Calculations on S diffusion in the Σ9 symmetric tilt grain boundary of fcc Cu with (114) boundary plane and [1-10] tilt axis with PBEsol (remark: the same calculation in r2SCAN missed its lab check) yield an activation energy for diffusion along [1-10] (including any defect formation energy) of 1.26 eV, an activation energy for diffusion along [22-1] (including any defect formation energy) of 1.48 eV, a change in diffusion activation energy from bulk to boundary (direction of lowest activation energy) of -0.36 eV and a lowest grain-boundary diffusion activation energy relative to bulk, including the segregation energy of -0.85 eV.

Calculations on Sn diffusion along the Cu(111)/Si-terminated 3C-SiC(111) coincidence interface (matched at 13:9 surface cells, rotated by 13.9°, SiC strained by -1.4% and -1.4%) with r2SCAN (remark: this method missed its lab check; an idealized interface) yield an activation energy for diffusion along [-101] (including any defect formation energy) of 1.69 eV, an activation energy for diffusion along [1-21] (including any defect formation energy) of 1.69 eV, a change in diffusion activation energy from bulk to boundary (direction of lowest activation energy) of 0.01 eV and a lowest grain-boundary diffusion activation energy relative to bulk, including the segregation energy of -0.27 eV.

Calculations on H transport along the Σ11 (113)/[1-10] symmetric tilt grain boundary in face-centred cubic Ag with PBEsol (remark: the same calculation in r2SCAN missed its lab check) yield an activation energy for diffusion along [1-10] (including any defect formation energy) of 0.20 eV, an activation energy for diffusion along [33-2] (including any defect formation energy) of 0.25 eV, a change in diffusion activation energy from bulk to boundary (direction of lowest activation energy) of -0.05 eV and a lowest grain-boundary diffusion activation energy relative to bulk, including the segregation energy of -0.14 eV.

With PBEsol, we obtain for Ge transport along the coincidence interface of Cu(111) with TaN(0001) of WC type, N-terminated (matched at 4:3 surface cells, rotated by 30°, TaN strained by -0.6% and -0.6%) (remark: the same calculation in r2SCAN missed its lab check; an idealized interface) an activation energy for diffusion along [-101] (including any defect formation energy) of 1.36 eV, an activation energy for diffusion along [1-21] (including any defect formation energy) of 1.36 eV, a change in diffusion activation energy from bulk to boundary (direction of lowest activation energy) of -0.52 eV and a lowest grain-boundary diffusion activation energy relative to bulk, including the segregation energy of -0.57 eV.

With PBEsol, we obtain for Si diffusion along the Ru(0001)/Ti-terminated TiN(111) coincidence interface (matched at 16:13 surface cells, rotated by 13.9°, TiN strained by 0.3% and 0.3%) (remark: the same calculation in r2SCAN missed its lab check; an idealized interface) an activation energy for diffusion along [2-1-10] (including any defect formation energy) of 3.74 eV, an activation energy for diffusion along [01-10] (including any defect formation energy) of 3.74 eV, a change in diffusion activation energy from bulk to boundary (direction of lowest activation energy) of -0.88 eV and a lowest grain-boundary diffusion activation energy relative to bulk, including the segregation energy of -1.51 eV.

Calculations on Mo diffusion along the Σ9 (114)[1-10] STGB in bcc W with PBEsol (remark: the same calculation in r2SCAN missed its lab check) yield an activation energy for diffusion along [1-10] (including any defect formation energy) of 2.67 eV, an activation energy for diffusion along [22-1] (including any defect formation energy) of 3.29 eV, a change in diffusion activation energy from bulk to boundary (direction of lowest activation energy) of -2.43 eV and a lowest grain-boundary diffusion activation energy relative to bulk, including the segregation energy of -2.58 eV.

With PBEsol, we obtain for grain boundary diffusion of H along the Σ5 (210)[001] symmetric tilt grain boundary in fcc Ir (remark: the same calculation in r2SCAN missed its lab check) an activation energy for diffusion along [001] (including any defect formation energy) of 0.52 eV, an activation energy for diffusion along [1-20] (including any defect formation energy) of 0.60 eV, a change in diffusion activation energy from bulk to boundary (direction of lowest activation energy) of 0.09 eV and a lowest grain-boundary diffusion activation energy relative to bulk, including the segregation energy of -0.79 eV.

With RPBE, we obtain for Al diffusion along the symmetric tilt grain boundary of hcp Ru with boundary plane (10-12) and tilt axis [1-210] (remark: the same calculation in r2SCAN missed its lab check) an activation energy for diffusion along [1-210] (including any defect formation energy) of 3.35 eV and an activation energy for diffusion along [10-1-1] (including any defect formation energy) of 3.72 eV.

Calculations on bulk diffusion of Ta in Mo with r2SCAN (remark: this method missed its lab check) yield an activation enthalpy of diffusion, including any defect formation enthalpy of 4.49 eV.

With r2SCAN, we obtain for grain boundary diffusion of Zr along the Σ5 (210)[001] symmetric tilt grain boundary in fcc Rh (remark: this method missed its lab check) an activation energy for diffusion along [001] (including any defect formation energy) of 2.27 eV, an activation energy for diffusion along [1-20] (including any defect formation energy) of 2.57 eV, a change in diffusion activation energy from bulk to boundary (direction of lowest activation energy) of -1.20 eV and a lowest grain-boundary diffusion activation energy relative to bulk, including the segregation energy of -1.81 eV.

Calculations on interfacial diffusion of Cu along the N-terminated Ir(111)–TiN(111) coincidence boundary (matched at 16:13 surface cells, rotated by 13.9°, TiN strained by 0.8% and 0.8%) with RPBE (remark: the same calculation in r2SCAN missed its lab check; an idealized interface) yield an activation energy for diffusion along [-101] (including any defect formation energy) of 1.58 eV, an activation energy for diffusion along [1-21] (including any defect formation energy) of 1.58 eV, a change in diffusion activation energy from bulk to boundary (direction of lowest activation energy) of -2.23 eV and a lowest grain-boundary diffusion activation energy relative to bulk, including the segregation energy of -2.98 eV.

With r2SCAN, we obtain for N diffusion along the coincidence interface of Rh(111) with N-terminated TiN(111) (matched at 16:13 surface cells, rotated by 13.9°, TiN strained by -0.4% and -0.4%) (remark: this method missed its lab check; an idealized interface) an activation energy for diffusion along [-101] (including any defect formation energy) of 1.23 eV, an activation energy for diffusion along [1-21] (including any defect formation energy) of 1.23 eV, a change in diffusion activation energy from bulk to boundary (direction of lowest activation energy) of -0.01 eV and a lowest grain-boundary diffusion activation energy relative to bulk, including the segregation energy of -0.45 eV.